With ωB97M-V//ωB97X-D3(BJ), we obtain for the gas-phase dissociation SeMe(NHtBu)⁻ (in loosely held pieces) → Se(NHtBu) + CH3⁻ (remark: not checked against measurements; the ion is at best metastable) a dissociation energy at 0 K of 2.16 eV.
With PBEsol with a finer k-mesh on r2SCAN+rVV10 geometries, we obtain for a wurtzite AlN(0001) capacitor with short-circuited Pt(111) electrodes (8 cation planes thick, fcc Pt strained to fit the film, abrupt single-domain model, with 1/3 N removed and 1/3 O added for each outermost cation at its top interface, polarized away from the top interface) (remark: not checked against measurements; an electrode reconstructed; an electrode reconstructed in the reference capacitor; includes any change in the interface's reconstruction) an energy change from the stoichiometric interface (relative to N2 and O2 at 0 K, uncorrected) of -3.45 eV per N replaced.
With HSE06, we obtain for a C dangling bond (backed by three Si, a C adatom over a second-layer C) near the interface of SiO2 on the polar faces of 4H-SiC (0.5 Å into the amorphous SiO2 from interface 1, the Si face, (0001), of 4H-SiC against SiO2, total charge 0, reaction: among the atoms of C• + H2O, a step that breaks Si-C and O-H and forms C-H) (remark: one path at one site in one model; a more direct path may be much lower; the start is hardly a minimum; not checked against measurements) a forward barrier of 0.01 eV.
With DD-r2SCAN, we obtain for Au on Zn's site in zinc-blende ZnSe (F-43m) (in its lowest form at each charge) (remark: not checked against measurements) a relaxation volume (charge 0) of 5.4 Å³, a slope of the formation energy with tensile biaxial strain in the (001) plane (charge 0, minimum over orientations) of -79 meV/%, a slope of the formation energy with tensile biaxial strain in the (001) plane (charge 0, maximum over orientations) of 11 meV/%, a slope of the formation energy with tensile strain under uniaxial stress along [110] (charge 0, minimum over orientations) of -40 meV/% and a slope of the formation energy with tensile strain under uniaxial stress along [110] (charge 0, maximum over orientations) of 6 meV/%.
Calculations on MoCl2 adsorbed on Si-terminated Mo3Si(110) precovered with 17.7 Si per nm² (1.35 nm² cell) with rev-vdW-DF2 (remark: the surface itself rearranges; an adsorbed state may be short-lived; the search may have missed a lower arrangement of the layer) yield a net Bader charge on the adsorbate of -0.68 e, a work function change on adsorption of 0.37 eV and a highest harmonic wavenumber of the adsorbate of 323 cm-1.
With LAK on r2SCAN geometries, we obtain for heavily doped ZnSe (F-43m) with 3.12% substitution of Se by Cl ([Cl] = 6.9×10²⁰ cm⁻³) (non-SOC calculation, ordered array of neutral impurities, host at its undoped r2SCAN lattice constants) (remark: not checked against measurements) a dopant scattering potential for electrons (rms matrix element times cell volume, between states 0.55 Å⁻¹ apart and 1.38 eV from the band edge) of 56 eV Å³.
With r2SCAN on HSE06 geometries, we obtain for Mg on Si's site next to Sc on Si's site in 4H-SiC (P63mc) (4H polytype, charge 0, spin 3/2, on the hexagonal site of Si and the quasi-cubic site of Si, about Cs symmetry, nucleus: C with 3 Si at 1.88 to 1.89 Å and 1 Mg at 2.12 Å, 3.55 Å from the atom with the most spin) (remark: the ground state is unsure; in a test radical the isotropic part was over 25% off the all-electron value) an isotropic ¹³C hyperfine coupling a of 23.6 MHz and an axial ¹³C hyperfine coupling b (A∥ = a + 2b) of 14.1 MHz.
With LAK on r2SCAN geometries, we obtain for a Ga atom (bonded to 5 O; 3.89 Å from the defect) at an O vacancy with one H 3.9 Å away (charge -1; as H on metal; the missing O was bonded to 2 Ga and 2 Zn; the metals nearest to the vacant site are Ga at 1.4 Å, Ga at 1.7 Å, Ga at 2.1 Å, Ga at 3.0 Å and Ga at 3.6 Å) in amorphous Ga-Zn oxide (Ga:Zn = 5:1) (remark: such values missed their lab check; a learned potential made the glass; metals trap two of the electrons) a quadrupole coupling C_Q of ⁷¹Ga of 13.6 MHz.
With rev-vdW-DF2, we obtain for SiH2I* on Si-terminated PtSi(011) (b < a < c) at a preadsorbed Pt coverage of 17.7 nm⁻² (slab cell with a surface area of 1.58 nm²) (remark: the surface itself rearranges; an adsorbed state may be short-lived) a shortest bond from adsorbate Si to surface Pt of 2.26 Å, a shortest bond from adsorbate H to surface Pt of 1.66 Å, a shortest bond from adsorbate I to surface Pt of 2.72 Å, a longest Si-H bond length within the adsorbate of 1.87 Å and a Si-I bond length within the adsorbate of 2.60 Å.
Calculations on the reaction CH3CH2OH* → CH3CH2O* + H* on Ru(0001) precovered with 3.1 Me-amd per nm² (1.59 nm² cell, Me-amd: N,N'-dimethylacetamidinate) with harmonic transition-state theory on optB88-vdW//rev-vdW-DF2 (remark: the same calculation in rev-vdW-DF2 missed its lab check on clean surfaces' barriers) yield a log10 of the forward rate constant in s⁻¹ (200 °C) of 5.6, a log10 of the forward rate constant in s⁻¹ (300 °C) of 6.7, a log10 of the forward rate constant in s⁻¹ (400 °C) of 7.5 and a log10 of the backward rate constant in s⁻¹ (300 °C, per site at unit coverages) of 4.9.
With r2SCAN+rVV10, we obtain for the band of the wag of H bonded to Mo and Si (one mode per cell) at the reacting site before the step Cl* + SiH3* → SiH3Cl (earlier: SiH3Cl dissociates at its bond to Cl) on pristine Mo(110) slab (1.1 nm² per periodic cell) (remark: not checked against measurements) an infrared intensity (per cell, field normal to the surface) of 0.1 km/mol.
Calculations on an O atom (bonded to 3 Ga at 1.83 to 1.87 Å) in amorphous gallium zinc oxide with an atomic Ga:Zn ratio of 2:1 (defect-free, melt-quenched sample 5) with r2SCAN with semicore states (remark: such values missed their lab check; a learned potential made the glass) yield a quadrupole coupling C_Q of ¹⁷O of 4.42 MHz.
With PBE0-D3(BJ)//ωB97X-D3(BJ), we obtain for the gas-phase dissociative electron attachment e⁻ + P(OH)(OiPr)2 → P(OH)(OiPr)⁻ (as loosely held pieces) + OiPr (remark: not checked against measurements; a ground state's spin is unsure) a thermochemical threshold energy at 0 K of 3.24 eV.
With PBEsol on HSE06 geometries, we obtain for interstitial Rh in alpha-Al2O3 (R-3c) (charge +1, spin 1, about S6 symmetry, nucleus: Al with 6 O at 1.85 to 1.97 Å, 6.61 Å from the atom with the most spin, mean of 6 alike) a quadrupole coupling eQVzz/h of ²⁷Al of 2.02 MHz and a net spin on the atom (in its Voronoi cell) of 0.001 electrons.
Calculations on an O atom (bonded to 4 In; 3.34 Å from the defect) at interstitial H (charge -1; as H on metal; nearest metals Zn at 1.7 Å, In at 1.8 Å, Ga at 2.8 Å, In at 3.3 Å and In at 3.4 Å) in amorphous phase of In-Ga-Zn-O with 4:1:1 cation stoichiometry with LAK on r2SCAN geometries (remark: such values missed their lab check; a learned potential made the glass; usually not the lowest form at this charge) yield a quadrupole coupling C_Q of ¹⁷O of -3.22 MHz.
With transition-state theory on HSE06-D3(BJ)//r2SCAN+rVV10, we obtain for the reaction O-VCl3* + H2O → O-VCl2(OH)* + HCl (co-reactant's ligand exchange; following O-H* + VCl4 → O-VCl3* + HCl; the grafted V is bonded to one O and one OH of the surface) on α-cristobalite SiO2(101) with 4.9 single silanols per nm² (1.63 nm² cell) (remark: r2SCAN+rVV10 missed its lab check on barriers; the products lie above the transition state) a log10 of the rate of crossing the barrier in s⁻¹ (from the gas at 1 Torr, per free site, 200 °C) of 4.8, a log10 of the rate of crossing the barrier in s⁻¹ (from the gas at 1 Torr, per free site, 300 °C) of 4.2, a log10 of the rate of crossing the barrier in s⁻¹ (from the gas at 1 Torr, per free site, 400 °C) of 3.9, a log10 of the rate constant of crossing the barrier in s⁻¹ (from the adsorbed state, 100 °C) of 3.5, a log10 of the rate constant of crossing the barrier in s⁻¹ (from the adsorbed state, 200 °C) of 5.3 and a log10 of the rate constant of crossing the barrier in s⁻¹ (from the adsorbed state, 300 °C) of 6.6.
Calculations on an In atom (bonded to 6 O; 3.44 Å from the defect) at an O vacancy with one H 3.0 Å away (charge +1; as H on metal; the missing O was bonded to 2 In and 2 Ga; the metals nearest to the vacant site are In at 2.2 Å, Ga at 2.4 Å, Ga at 2.4 Å, In at 2.8 Å and Ga at 3.4 Å) in amorphous indium gallium oxide with an atomic In:Ga ratio of 1:1 with r²SCAN (remark: not checked against measurements; a learned potential made the glass; without the cell's charged background, about 0.2 eV higher per unit of positive charge; with the core hole its sign may differ) yield an initial-state In 1s binding-energy shift (relative to its element's mean in the defect-free film) of 0.20 eV and an initial-state In 1s binding-energy shift (relative to the same atom without the defect) of -0.06 eV.
With r2SCAN+rVV10, we obtain for single Ca atom on freestanding 1T-HfSe2 monolayer with two Se vacancies at nearest sites on opposite faces (at the energy maximum along the penetration reaction coordinate) a distance from the sheet's mid-plane of 0.00 Å, a Bader charge of Ca of 1.40 e, a Hirshfeld moment of Ca of 0.00 μB, a net spin moment of 0.0 μB, a shortest Ca-Se distance of 2.74 Å and a shortest Ca-Hf distance of 3.30 Å.
With PBEsol on rescaled RPBE geometries, we obtain for the bound vacancy–bromine pair in Co (#225) (ferromagnetic state, vacancies in thermal equilibrium, HBr and H2 partial pressures both 1 bar, provided no compound forms) (remark: not checked against measurements) a log10 of the solubility in Br atoms per host atom (100 °C) of -43.9, a log10 of the solubility in Br atoms per host atom (400 °C) of -26.2 and a log10 of the solubility in Br atoms per host atom (800 °C) of -18.0.
With optB88-vdW//rev-vdW-DF2, we obtain for cleavage of SiH3N(CH3)2* into SiH2N(CH3)2* + H* on a CoSi2(111) slab terminated by Si and pre-covered by 1.3 diisopropylacetamidinate per nm² (1.49 nm² cell, iPr-amd: N,N'-diisopropylacetamidinate) (remark: the same calculation in rev-vdW-DF2 missed its lab check on clean surfaces' barriers; the clean surface was searched harder than the layer; the clean surface's cell may differ in width; the clean surface's value is doubtful) an energy of the transition state less that on the clean surface, both relative to the gas of 0.80 eV.
With DD-r2SCAN + one-dimensional multiphonon theory with HSE06 coupling, we obtain for an oxygen–zirconium divacancy (v_O–v_Zr) in ordered Hf0.5Zr0.5O2 (#7) (at an O site coordinated by 1 Hf and 2 Zr (mean distance 2.11 Å), magnetic moment 1 μB in charge state +1 and 0 μB in charge state 0, metastable configuration in charge state +1) (remark: the carrier changes its orbital on the way; the host also self-traps holes; from an extrapolated curve; other routes probably dominate; such values missed their lab check badly, and real capture can be far faster) a direct multiphonon capture cross-section at 300 K (hole capture at charge 0) of 8.1e-18 cm².
With optB88-vdW//rev-vdW-DF2, we obtain for the surface reaction AlHCl_ads → AlH_ads + Cl_ads on RuAl(110), Al/Ru termination (remark: this method puts whole depositions too far uphill) a reaction energy (each species adsorbed separately) of 0.69 eV.
Calculations on cluster of 5 Bi atoms on Ir(111) (prior to any reaction with the substrate) with PBEsol (remark: the same calculation in r2SCAN+rVV10 missed its lab check; a larger cell may hold a lower, longer shape) yield an energy of the heaped or upright form less the flat-lying form of 2.96 eV.
With r²SCAN, we obtain for Ca migration by the vacancy mechanism in Ti3SiC2 (P63/mmc) (on Si's site, paired with a vacancy of Si) a Bader charge of Ca (in the lowest state) of 0.92 e, a magnetic moment of Ca (in the lowest state) of 0 μB, a relaxation volume (in the lowest state) of 10.2 Å³, a shortest Ca-Ti distance (in the lowest state) of 2.80 Å, a shortest Ca-Si distance (in the lowest state) of 3.05 Å and a shortest Ca-C distance (in the lowest state) of 3.61 Å.
Calculations on an O atom (bonded to C and Si, and to Si of the surface; O-C 1.45 Å, O-Si 1.99 Å, O-surface Si 1.65 Å) of intact adsorbed Si(OEt)4 on clean β-Si3N4(0001) surface (surface concentration Γ = 0.67 nm⁻²) with r2SCAN+rVV10 (remark: the surface is metastable, as it has a lower form; partly dissociated, with a bond stretched by over 18%) yield a height above the adsorbate-free surface's top heavy atom of 1.2 Å.
With r2SCAN with HSE06 band edges, we obtain for a titanium interstitial in hafnon (HfSiO4) (remark: a lower state may be missing; less sure for a partly filled d or f shell; an unsure finite-size correction; the host's gap may be too narrow) a transition level above valence band (+4/+3) of 2.24 eV, a transition level below conduction band (+4/+3) of 5.00 eV, a transition level above valence band (+3/+2) of 3.37 eV and a transition level below conduction band (+3/+2) of 3.87 eV.
With DD-RSH-CAM, we obtain for niobium on the boron site in BN (#216) an emission width at 300 K (hole capture at charge 0) of 0.58 eV.
With r2SCAN+rVV10, we obtain for a surface Ti atom (bonded to 5 O, and to Cl of the adsorbate; 0.7 Å below the adsorbate-free surface's top heavy atom) beside reacted SiH2Cl2 (split into ClH2Si (on O and Ti) and Cl (on Ti)) on clean anatase TiO2(101) (surface concentration Γ = 0.86 nm⁻²) (remark: other products may be lower) a shortest bond length Ti-O of 1.90 Å, a longest bond length Ti-O of 2.11 Å and a bond length Ti-Cl (to the adsorbate) of 2.32 Å.
With HSE06, we obtain for Ga-site Sn with added F close to the a-HfO2/a-InGaZnO4 interface (z = 1.1 Å into amorphous InGaZnO4, with z = 0 at interface 1) (remark: one site in one model; shallow levels aren't counted; the passivant doesn't stay bonded at the defect; includes a wider rearrangement of the stack) a stable charge with the Fermi level at the VBM of amorphous InGaZnO4 of 2 e and a stable charge with the Fermi level at the CBM of amorphous InGaZnO4 of 0.00 e.
Calculations on rhenium on the cadmium site in wurtzite CdSe (#186) with r2SCAN+rVV10 with HSE06 band edges (remark: such peaks were too low in GaN) yield an emission peak if radiative (electron capture at charge +2) of 0.69 eV.
Calculations on a Si dangling bond (backed by three Si, a centre of the Pb family) with added F (charge 0; 0.1 Å into the Si from the interface; nearest its centre are F at 0.8 Å, Si at 0.8 Å and Si at 2.6 Å) in a stack of Si(110)–SiO2 interface with PBEsol on HSE06 geometries (remark: atoms' shifts narrowly missed their lab check; one small model of the interface) yield an initial-state O 1s binding-energy shift caused by the defect (one atom 3.3 Å from the defect's centre, the lower in value of 2 sorts there) of -0.11 eV, an initial-state O 1s binding-energy shift caused by the defect (one atom 3.3 Å from the defect's centre, the higher in value of 2 sorts there) of 0.01 eV, an initial-state O 1s binding-energy shift caused by the defect (one atom 3.5 Å from the defect's centre) of 0.01 eV, an initial-state O 1s binding-energy shift caused by the defect (one atom 3.6 Å from the defect's centre) of -0.08 eV, an initial-state Si 2p binding-energy shift caused by the defect (one atom 3.6 Å from the defect's centre) of -0.05 eV and an initial-state Si 2p binding-energy shift caused by the defect (mean over 2 atoms 3.7 Å from the defect's centre) of -0.03 eV.
With RPBE, we obtain for Pd migration by the vacancy mechanism in theta-TaN (P-6m2) (path: the lowest for long-range travel within one plane, on Ta's site, paired with a vacancy of Ta) (remark: a rival form or path lies close; not checked against measurements) a migration volume (positive if pressure raises the barrier) of 3.3 Å³, a slope of the migration barrier with tensile biaxial strain in the (001) plane of -152 meV/%, a slope of the migration barrier with tensile strain under uniaxial stress along [100] (minimum over orientations) of -91 meV/% and a slope of the migration barrier with tensile strain under uniaxial stress along [100] (maximum over orientations) of 20 meV/%.